At the DFT-r2SCAN level, ordered PdGe0.25Si0.75 (P21) shows a density of states within about 0.4 eV of the Fermi energy of 0.299 states/eV per atom.
According to DFT-PBE, Mn2FeCoNi12 (I4/mmm) has a density of states within about 0.4 eV of the Fermi energy of 0.980 states/eV per atom, a spin polarisation near the Fermi level of -39.93 % and a maximum site-projected spin moment of 3.334 μ_B.
At the DFT-PBE level, MnPt3O8 (C2/m) (+1.5% biaxial strain in the (001) plane, other dimensions held) shows a density of states within about 0.4 eV of the Fermi energy of 0.300 states/eV per atom, a spin polarisation near the Fermi level of 16.88 %, a maximum site-projected spin moment of 2.764 μ_B, a strain energy Es of 6.452 meV/atom and a half-trace of the in-plane stress tensor (compression negative) of 6.431 GPa.
At the AM05 level, CoNi5O6 (P-3m1) (-1.2% biaxial strain in the (0001) plane) shows a density of states within about 0.4 eV of the Fermi energy of 0.409 states/eV per atom, a spin polarisation near the Fermi level of -36.53 %, a maximum site-projected spin moment of 2.283 μ_B, a strain energy Es of 1.724 meV/atom and a half-trace of the in-plane stress tensor (compression negative) of -2.596 GPa.
According to DFT-PBEsol, MoAl5 (P6322) has a density of states within about 0.4 eV of the Fermi energy of 0.190 states/eV per atom.
According to DFT (LDA), NbMo3S8 (Pmm2) has a density of states within about 0.4 eV of the Fermi energy of 0.239 states/eV per atom.
At the DFT-PBEsol level, PdNi6Cu2Sn3 (P-3m1) (-3% (0001) biaxial strain) shows a density of states within about 0.4 eV of the Fermi energy of 0.535 states/eV per atom, a strain energy Es of 26.68 meV/atom and a half-trace of the in-plane stress tensor (compression negative) of -11.24 GPa.
At the DFT-PBE level, TaP4 (P4/mmm) shows a density of states within about 0.4 eV of the Fermi energy of 0.377 states/eV per atom.
According to DFT (LDA), PbGe2WO8 (Cmm2) has a density of states within about 0.4 eV of the Fermi energy of 0.221 states/eV per atom.
According to DFT-PBE, Hf3Nb5N8 (Fmm2) (+1.5% (001) biaxial strain) (remark: doubtful: the average over energy may be far from the value at the Fermi level itself, and can even change the other way) has a density of states within about 0.4 eV of the Fermi energy of 0.336 states/eV per atom.
According to DFT-r2SCAN, Hf4ZrW3C8 (Cm) has a density of states within about 0.4 eV of the Fermi energy of 0.245 states/eV per atom.
According to DFT-PBE, Ta2NbV3N6 (P-6) (+3% (0001) biaxial strain) (remark: doubtful: the average over energy may be far from the value at the Fermi level itself, and can even change the other way) has a density of states within about 0.4 eV of the Fermi energy of 0.246 states/eV per atom.
According to DFT-PBEsol, HfSnO2 (P321) has a density of states within about 0.4 eV of the Fermi energy of 0.415 states/eV per atom.
At the PBE+D3(BJ) level, W3ZrSe8 (Pmm2) (-0.5% uniaxial strain along [001]) shows a density of states within about 0.4 eV of the Fermi energy of 0.320 states/eV per atom, a strain energy Es of 0.309 meV/atom and an applied uniaxial stress (σ > 0 for tension) of -0.822 GPa.
At the DFT (LDA) level, ordered W0.25Mo0.75Te2 (Pm) shows a density of states within about 0.4 eV of the Fermi energy of 0.359 states/eV per atom.
According to DFT-PBEsol, copper (P4132) has a density of states within about 0.4 eV of the Fermi energy of 0.338 states/eV per atom.